{"formula": "Fe6Co5Ni", "sg": "Pmmm", "xc": "PBEsol", "volume [Å³ per atom]": 11.0}
{"formula": "MgGePBi", "sg": "R3m", "xc": "PBE", "lattice constant a [Å]": 3.614, "density [g/cm³]": 5.312, "mean distance to the nearest neighbour [Å]": 2.611, "shortest distance from Mg to its first shell of neighbours [Å]": 2.532, "longest distance from Mg to its first shell of neighbours [Å]": 2.532}
{"formula": "Li2TlBiCl6", "sg": "Fm-3m", "xc": "PBEsol", "lowest optical phonon at the zone centre (negative if imaginary) [cm⁻¹]": -166.6}
{"formula": "Ge3SiO8", "sg": "R-3", "case": "-0.8% strain applied along the [1-100] axis", "xc": "PBEsol", "mean electron effective mass [electron masses]": 0.21}
{"formula": "SnCuBi4Te8", "case": "sheet", "xc": "r2SCAN", "mean distance to the nearest neighbour [Å]": 2.956, "height between the outermost atoms [Å]": 11.47, "lattice constant a [Å]": 4.348, "lattice constant b [Å]": 7.571, "mean distance from the Cu site to its 3 nearest neighbours [Å]": 2.512}
{"formula": "InSbSe2Te", "sg": "R3m", "case": "biaxial ε_∥ = +1%, (0001) plane", "xc": "PBEsol+D3(BJ)", "volume [Å³ per atom]": 25.9}
{"formula": "BiSb3Te6", "sg": "Cm", "xc": "PBE+D3(BJ)", "lattice constant a [Å]": 15.22, "lattice constant b [Å]": 4.256, "lattice constant c [Å]": 9.693, "density [g/cm³]": 7.107, "mean distance to the nearest neighbour [Å]": 2.915, "β of the conventional cell [°]": 94.42}
{"formula": "BaPCl", "sg": "I4mm", "xc": "PBE", "calculated smallest direct gap [eV]": 0.356}
{"formula": "gallium(II) sulfide (GaS)", "case": "sheet", "xc": "HSE06@PBE", "ionization potential [eV]": 6.77}
{"formula": "PbSnS3", "sg": "R3m", "xc": "PET-OMat-S (machine-learned potential)", "volume [Å³ per atom]": 27.5}
{"formula": "InMnF4", "sg": "P-43m", "xc": "PBE+U", "net magnetic moment [μB per atom]": 0.00}
{"formula": "ScInO3", "sg": "P63/mmc", "case": "at 4.5 GPa", "xc": "PET-OMat-S (machine-learned potential)", "volume [Å³ per atom]": 13.0}